First-principles data

According to DFT (PBEsol), GaAl₂N₂P (space group #119) has a N(E) within ~0.2 eV of EF of 0.070 states/eV per atom, a GH of 67.38 GPa, a polycrystalline Young's modulus (Hill) of 174.5 GPa, a single-crystal elastic constant C11 of 242.5 GPa, a single-crystal elastic constant C12 of 64.69 GPa and a single-crystal elastic constant C13 of 119.1 GPa.